Calculated properties

We ran transition-state theory on ωB97M-V//r2SCAN+rVV10 on TiCl4 adsorbed on a full inhibitor layer of (dimethylamino)trimethylsilane (bound by SiMe3(NMe2) + H* → SiC3H9* + C2H7N; 3.4 per nm²) on amorphous TiO<sub>2</sub> film surface with an areal OH density of 4.1/nm² (cell footprint 1.46 nm²) (remark: not checked against measurements; one patch of a glass that a learned potential made; with estimated vibrations) and found that its Arrhenius E<sub>des</sub> for intact molecular desorption at 250 °C is 1.25 eV, its log10 of the rate constant for non-dissociative desorption in s⁻¹ at 150 °C is 3.4, its log10 of the rate constant for non-dissociative desorption in s⁻¹ at 250 °C is 6.3 and its log10 of the rate constant for non-dissociative desorption in s⁻¹ at 350 °C is 8.2. We ran transition-state theory on r2SCAN+rVV10 on MoO2Cl2 adsorbed on a full inhibitor layer of 2,2,6,6-tetramethyl-3,5-heptanedione (enol) (bound by Hthd → C11H19O2* + ½ H2; 1.7 per nm²) on bare TiN(100) (1.78 nm² cell) (remark: not checked against measurements; it binds more strongly between the inhibitors; its electronic state is in doubt; the adsorbed precursor is ionized, so this holds only at about one per cell; with estimated vibrations) and found that its Arrhenius E<sub>des</sub> for intact molecular desorption at 400 °C is 1.38 eV, its log10(A<sub>des</sub> / s⁻¹) for molecular desorption at 400 °C is 16.4, its log10 of the rate constant for non-dissociative desorption in s⁻¹ at 250 °C is 3.1, its log10 of the rate constant for non-dissociative desorption in s⁻¹ at 400 °C is 6.1 and its log10 of the rate constant for non-dissociative desorption in s⁻¹ at 550 °C is 7.9. We ran transition-state theory on optB88-vdW//r2SCAN+rVV10 on MoCl5 adsorbed on a full inhibitor layer of 3-hexyne (bound by hexyne + H* → C6H11*; 2.8 per nm²), less one molecule per cell, on wurtzite CoO(0001) with 5.7 bridging OH per nm² (a model of native cobalt oxide) (cell footprint 1.40 nm²) (remark: not checked against measurements; this method nearly closes the oxide's gap; with estimated vibrations) and found that its Arrhenius E<sub>des</sub> for intact molecular desorption at 400 °C is 2.72 eV, its log10 of the rate constant for non-dissociative desorption in s⁻¹ at 250 °C is -8.6, its log10 of the rate constant for non-dissociative desorption in s⁻¹ at 400 °C is -2.7 and its log10 of the rate constant for non-dissociative desorption in s⁻¹ at 550 °C is 1.0. We ran transition-state theory on HSE06-D3(BJ)//r2SCAN+rVV10 on MoO2Cl2 adsorbed on a full inhibitor layer of pyridine (bound by pyridine → C5H4N* + H*; 2.0 per nm²), less one molecule per cell, on model native oxide of Mo: a-MoO<sub>3</sub>, 4.1 OH nm⁻² (cell footprint 1.46 nm²) (remark: not checked against measurements; a better pose may have been missed; its electronic state is in doubt; one patch of a glass that a learned potential made; with estimated vibrations) and found that its Arrhenius E<sub>des</sub> for intact molecular desorption at 400 °C is 1.10 eV, its log10 of the rate constant for non-dissociative desorption in s⁻¹ at 250 °C is 7.5, its log10 of the rate constant for non-dissociative desorption in s⁻¹ at 400 °C is 9.9 and its log10 of the rate constant for non-dissociative desorption in s⁻¹ at 550 °C is 11.4. When trimethoxy(propyl)silane adsorbed on bare cubic-phase TaN(100) with a distortion (cell footprint 1.54 nm²) is calculated with transition-state theory on rev-vdW-DF2//r2SCAN+rVV10 (remark: not checked against measurements; a structure isn't fully relaxed; its electronic state is in doubt; the ideal slab's distortion is peculiar to this cell), the Arrhenius E<sub>des</sub> for intact molecular desorption at 250 °C is 2.72 eV, the log10 of the rate constant for non-dissociative desorption in s⁻¹ at 150 °C is -10.6, the log10 of the rate constant for non-dissociative desorption in s⁻¹ at 250 °C is -4.4, the log10 of the rate constant for non-dissociative desorption in s⁻¹ at 350 °C is -0.2 and the log10 of the rate constant for non-dissociative desorption in s⁻¹ at 450 °C is 2.8. When HfCl4 adsorbed on a full inhibitor layer of aniline (bound by aniline + NH2* → C6H6N* + NH3; 3.8 per nm²), less one molecule per cell, on aminated monoclinic HfO2(001), with 3.8 bridging NH2 and 3.8 bridging OH per nm² (1.06 nm² cell) is calculated with transition-state theory on optB88-vdW//r2SCAN+rVV10 (remark: not checked against measurements; the slab has a lower form; with estimated vibrations), the Arrhenius E<sub>des</sub> for intact molecular desorption at 250 °C is 1.81 eV, the log10 of the rate constant for non-dissociative desorption in s⁻¹ at 150 °C is -3.3, the log10 of the rate constant for non-dissociative desorption in s⁻¹ at 250 °C is 0.8 and the log10 of the rate constant for non-dissociative desorption in s⁻¹ at 350 °C is 3.6. We ran transition-state theory on r2SCAN+rVV10 on MoO2Cl2 adsorbed on a full inhibitor layer of aniline (bound by aniline → C6H6N* + H*; 4.5 per nm²), less one molecule per cell, on bare C54-phase TiSi<sub>2</sub>(001) (cell footprint 1.57 nm²) (remark: not checked against measurements; a ligand has nearly transferred in the adsorbed state; the slab has a lower form; with estimated vibrations) and found that its Arrhenius E<sub>des</sub> for intact molecular desorption at 400 °C is 2.49 eV, its log10 of the rate constant for non-dissociative desorption in s⁻¹ at 250 °C is -4.7, its log10 of the rate constant for non-dissociative desorption in s⁻¹ at 400 °C is 0.6 and its log10 of the rate constant for non-dissociative desorption in s⁻¹ at 550 °C is 4.0. We ran transition-state theory on r2SCAN+rVV10 on MoOCl4 adsorbed on bare Rh(111) (0.99 nm² cell) (remark: a lower, reacted state exists; r2SCAN+rVV10's magnetism here may be an artefact) and found that its Arrhenius E<sub>des</sub> for intact molecular desorption at 250 °C is 3.97 eV, its log10(A<sub>des</sub> / s⁻¹) for molecular desorption at 250 °C is 17.1, its log10 of the rate constant for non-dissociative desorption in s⁻¹ at 150 °C is -30.2, its log10 of the rate constant for non-dissociative desorption in s⁻¹ at 250 °C is -21.1, its log10 of the rate constant for non-dissociative desorption in s⁻¹ at 350 °C is -15.0 and its log10 of the rate constant for non-dissociative desorption in s⁻¹ at 450 °C is -10.6. When AlCl3 adsorbed on a full inhibitor layer of aniline (bound by aniline → C6H6N* + ½ H2; 2.7 per nm²) on bare tungsten(110) (cell footprint 1.48 nm²) is calculated with transition-state theory on optB88-vdW//r2SCAN+rVV10 (remark: not checked against measurements; with estimated vibrations), the Arrhenius E<sub>des</sub> for intact molecular desorption at 250 °C is 1.63 eV, the log10 of the rate constant for non-dissociative desorption in s⁻¹ at 150 °C is -2.8, the log10 of the rate constant for non-dissociative desorption in s⁻¹ at 250 °C is 1.0 and the log10 of the rate constant for non-dissociative desorption in s⁻¹ at 350 °C is 3.5. We ran transition-state theory on HSE06-D3(BJ)//r2SCAN+rVV10 on tricarbonyl(trimethylenemethane)ruthenium adsorbed on a full inhibitor layer of butylphosphonic acid (bound by BuPO3H2 + OH* → PC4H10O3* + H2O; 4.7 per nm²), less one molecule per cell, on amorphous Ta<sub>2</sub>O<sub>5</sub> film surface with an areal OH density of 4.7/nm² (cell footprint 1.27 nm²) (remark: not checked against measurements; one patch of a glass that a learned potential made; the reference layer relaxed to a lower form; the slab has a lower form; with estimated vibrations) and found that its Arrhenius E<sub>des</sub> for intact molecular desorption at 250 °C is 0.54 eV, its log10 of the rate constant for non-dissociative desorption in s⁻¹ at 150 °C is 11.1 and its log10 of the rate constant for non-dissociative desorption in s⁻¹ at 250 °C is 12.3. We ran transition-state theory on r2SCAN+rVV10 on bis(acetylacetonato)dicarbonylruthenium adsorbed on a full inhibitor layer of acetylacetone (enol) (bound by Hacac → C5H7O2* + ½ H2; 2.5 per nm²), less one molecule per cell, on bare Ru(0001) (1.57 nm² cell) (remark: not checked against measurements; with estimated vibrations) and found that its Arrhenius E<sub>des</sub> for intact molecular desorption at 250 °C is 2.10 eV, its log10(A<sub>des</sub> / s⁻¹) for molecular desorption at 250 °C is 20.4, its log10 of the rate constant for non-dissociative desorption in s⁻¹ at 150 °C is -4.6, its log10 of the rate constant for non-dissociative desorption in s⁻¹ at 250 °C is 0.2 and its log10 of the rate constant for non-dissociative desorption in s⁻¹ at 350 °C is 3.4. When HfCl4 adsorbed on a full inhibitor layer of aniline (bound by aniline + OH* → C6H6N* + H2O; 4.9 per nm²), less one molecule per cell, on hydroxylated (0001) face of hexagonal wurtzite ZnO with OH in bridging positions at 5.6 groups per nm² (cell footprint 1.44 nm²) is calculated with transition-state theory on r2SCAN+rVV10 (remark: not checked against measurements; the polar slab has an unscreened field; with estimated vibrations), the Arrhenius E<sub>des</sub> for intact molecular desorption at 250 °C is 0.45 eV, the log10(A<sub>des</sub> / s⁻¹) for molecular desorption at 250 °C is 16.5, the log10 of the rate constant for non-dissociative desorption in s⁻¹ at 150 °C is 11.1, the log10 of the rate constant for non-dissociative desorption in s⁻¹ at 250 °C is 12.1 and the log10 of the rate constant for non-dissociative desorption in s⁻¹ at 350 °C is 12.8. We ran transition-state theory on optB88-vdW//r2SCAN+rVV10 on bis(acetylacetonato)dioxomolybdenum adsorbed on H/Si(100)-(2×1) at one H per dimer atom (cell footprint 2.36 nm²) (remark: not checked against measurements) and found that its Arrhenius E<sub>des</sub> for intact molecular desorption at 250 °C is 0.91 eV, its log10 of the rate constant for non-dissociative desorption in s⁻¹ at 150 °C is 7.0, its log10 of the rate constant for non-dissociative desorption in s⁻¹ at 250 °C is 9.1, its log10 of the rate constant for non-dissociative desorption in s⁻¹ at 350 °C is 10.5 and its log10 of the rate constant for non-dissociative desorption in s⁻¹ at 450 °C is 11.5. We ran transition-state theory on r2SCAN+rVV10 on H2 adsorbed on amorphous Si3N4 with 4.3 NH2 and 4.3 NH per nm², carrying the product of N-H* + Ru(EtCp)(NC4H4) → N-Ru(EtCp)* + pyrrole (cell footprint 1.16 nm²) (remark: not checked against measurements; one patch of a glass that a learned potential made; the precursor's own reaction is doubtful; the slab has a lower form) and found that its Arrhenius E<sub>des</sub> for intact molecular desorption at 250 °C is 0.00 eV, its log10(A<sub>des</sub> / s⁻¹) for molecular desorption at 250 °C is 12.9, its log10 of the rate constant for non-dissociative desorption in s⁻¹ at 150 °C is 12.8, its log10 of the rate constant for non-dissociative desorption in s⁻¹ at 250 °C is 12.9, its log10 of the rate constant for non-dissociative desorption in s⁻¹ at 350 °C is 12.9 and its log10 of the rate constant for non-dissociative desorption in s⁻¹ at 450 °C is 12.8. We ran transition-state theory on optB88-vdW//r2SCAN+rVV10 on tricarbonyl(1,3-cyclohexadiene)ruthenium adsorbed on a full inhibitor layer of acetic acid (bound by AcOH → C2H3O2* + ½ H2; 6.7 per nm²), less one molecule per cell, on bare copper(111) (cell footprint 1.48 nm²) (remark: not checked against measurements; with estimated vibrations) and found that its Arrhenius E<sub>des</sub> for intact molecular desorption at 250 °C is 0.68 eV, its log10 of the rate constant for non-dissociative desorption in s⁻¹ at 150 °C is 9.9, its log10 of the rate constant for non-dissociative desorption in s⁻¹ at 250 °C is 11.5 and its log10 of the rate constant for non-dissociative desorption in s⁻¹ at 350 °C is 12.5. We ran transition-state theory on rev-vdW-DF2//r2SCAN+rVV10 on (1-ethyl-1,4-cyclohexadiene)(ethylbenzene)ruthenium adsorbed on a-SiO<sub>2</sub> (F coverage: 4.1 nm⁻²) (cell footprint 1.45 nm²) (remark: not checked against measurements; crowded by its periodic images; one patch of a glass that a learned potential made; the slab has a lower form) and found that its Arrhenius E<sub>des</sub> for intact molecular desorption at 250 °C is 0.62 eV, its log10 of the rate constant for non-dissociative desorption in s⁻¹ at 150 °C is 10.8 and its log10 of the rate constant for non-dissociative desorption in s⁻¹ at 250 °C is 12.2. When MoO2Cl2 adsorbed on a full inhibitor layer of pinacolborane (bound by HBpin → BC6H12O2* + ½ H2; 2.6 per nm²), less one molecule per cell, on bare molybdenum(110) (cell footprint 1.54 nm²) is calculated with transition-state theory on rev-vdW-DF2//r2SCAN+rVV10 (remark: not checked against measurements; with estimated vibrations), the Arrhenius E<sub>des</sub> for intact molecular desorption at 400 °C is 5.05 eV, the log10 of the rate constant for non-dissociative desorption in s⁻¹ at 250 °C is -30.5, the log10 of the rate constant for non-dissociative desorption in s⁻¹ at 400 °C is -19.6 and the log10 of the rate constant for non-dissociative desorption in s⁻¹ at 550 °C is -12.8. We ran transition-state theory on optB88-vdW//r2SCAN+rVV10 on MoCl5 adsorbed on GaN(0001), with OH on three in four of the top Ga atoms and H2O on the rest (1.05 nm² cell) (remark: not checked against measurements; a lower, reacted state exists; includes a surface proton's move; the polar slab has an unscreened field; the slab has a lower form) and found that its Arrhenius E<sub>des</sub> for intact molecular desorption at 250 °C is 1.82 eV, its log10 of the rate constant for non-dissociative desorption in s⁻¹ at 150 °C is -1.9, its log10 of the rate constant for non-dissociative desorption in s⁻¹ at 250 °C is 2.3, its log10 of the rate constant for non-dissociative desorption in s⁻¹ at 350 °C is 5.1 and its log10 of the rate constant for non-dissociative desorption in s⁻¹ at 450 °C is 7.1. When H2 adsorbed on amorphous Al2O3 with 7.2 OH per nm², carrying the product of O-H* + Ru(acac)2(CO)2 → O-Ru(acac)(CO)2* + Hacac (2.22 nm² cell) is calculated with transition-state theory on ωB97M-V//r2SCAN+rVV10 (remark: not checked against measurements; one patch of a glass that a learned potential made; the slab has a lower form), the Arrhenius E<sub>des</sub> for intact molecular desorption at 250 °C is 0.79 eV, the log10 of the rate constant for non-dissociative desorption in s⁻¹ at 150 °C is 6.0, the log10 of the rate constant for non-dissociative desorption in s⁻¹ at 250 °C is 7.8, the log10 of the rate constant for non-dissociative desorption in s⁻¹ at 350 °C is 9.0 and the log10 of the rate constant for non-dissociative desorption in s⁻¹ at 450 °C is 9.9. When MoO2Cl2 adsorbed on a full inhibitor layer of aniline (bound by aniline → C6H6N* + H*; 2.7 per nm²), less one molecule per cell, on bare (010) surface plane of NiSi (Pnma indexing, shortest cell edge along b) (cell footprint 1.13 nm²) is calculated with transition-state theory on rev-vdW-DF2//r2SCAN+rVV10 (remark: not checked against measurements; the slab has a lower form; with estimated vibrations), the Arrhenius E<sub>des</sub> for intact molecular desorption at 400 °C is 2.25 eV, the log10 of the rate constant for non-dissociative desorption in s⁻¹ at 250 °C is -3.5, the log10 of the rate constant for non-dissociative desorption in s⁻¹ at 400 °C is 1.3 and the log10 of the rate constant for non-dissociative desorption in s⁻¹ at 550 °C is 4.4. When H2 adsorbed on amorphous WO3 with 4.1 OH per nm² (a model of tungsten's native oxide), carrying the product of O-H* + Ru(EtCp)(dmpd) → O-Ru(EtCp)* + Hdmpd (cell footprint 1.46 nm²) is calculated with transition-state theory on HSE06-D3(BJ)//r2SCAN+rVV10 (remark: not checked against measurements; one patch of a glass that a learned potential made; the precursor's own reaction is doubtful), the Arrhenius E<sub>des</sub> for intact molecular desorption at 250 °C is 0.38 eV, the log10 of the rate constant for non-dissociative desorption in s⁻¹ at 150 °C is 10.9, the log10 of the rate constant for non-dissociative desorption in s⁻¹ at 250 °C is 11.7, the log10 of the rate constant for non-dissociative desorption in s⁻¹ at 350 °C is 12.3 and the log10 of the rate constant for non-dissociative desorption in s⁻¹ at 450 °C is 12.7. We ran transition-state theory on optB88-vdW//r2SCAN+rVV10 on tricarbonyl(2,3-dimethylbutadiene)ruthenium adsorbed on clean NiAl(110) surface (cell footprint 0.92 nm²) (remark: not checked against measurements; the adsorbed molecule has a nearly broken bond) and found that its Arrhenius E<sub>des</sub> for intact molecular desorption at 250 °C is 1.12 eV, its log10 of the rate constant for non-dissociative desorption in s⁻¹ at 150 °C is 6.6, its log10 of the rate constant for non-dissociative desorption in s⁻¹ at 250 °C is 9.2, its log10 of the rate constant for non-dissociative desorption in s⁻¹ at 350 °C is 10.9 and its log10 of the rate constant for non-dissociative desorption in s⁻¹ at 450 °C is 12.1. We ran transition-state theory on r2SCAN+rVV10 on HfCl4 adsorbed on a full inhibitor layer of pyridine (bound by pyridine → pyridine*; 1.9 per nm²) on disordered RuO<sub>2</sub> adlayer on Ru(0001) with surface OH coverage of 3.8 per nm² (model of native RuOx on Ru) (cell footprint 1.57 nm²) (remark: not checked against measurements; one patch of a glass that a learned potential made; the reference layer relaxed to a lower form; with estimated vibrations) and found that its Arrhenius E<sub>des</sub> for intact molecular desorption at 250 °C is 2.86 eV, its log10(A<sub>des</sub> / s⁻¹) for molecular desorption at 250 °C is 18.7, its log10 of the rate constant for non-dissociative desorption in s⁻¹ at 150 °C is -15.4, its log10 of the rate constant for non-dissociative desorption in s⁻¹ at 250 °C is -8.8 and its log10 of the rate constant for non-dissociative desorption in s⁻¹ at 350 °C is -4.4. We ran transition-state theory on optB88-vdW//r2SCAN+rVV10 on tetrakis(ethylmethylamido)hafnium adsorbed on clean TiC(100) surface (cell footprint 1.21 nm²) (remark: not checked against measurements; crowded by its periodic images) and found that its Arrhenius E<sub>des</sub> for intact molecular desorption at 250 °C is 2.27 eV, its log10 of the rate constant for non-dissociative desorption in s⁻¹ at 150 °C is -2.5, its log10 of the rate constant for non-dissociative desorption in s⁻¹ at 250 °C is 2.7, its log10 of the rate constant for non-dissociative desorption in s⁻¹ at 350 °C is 6.2 and its log10 of the rate constant for non-dissociative desorption in s⁻¹ at 450 °C is 8.7.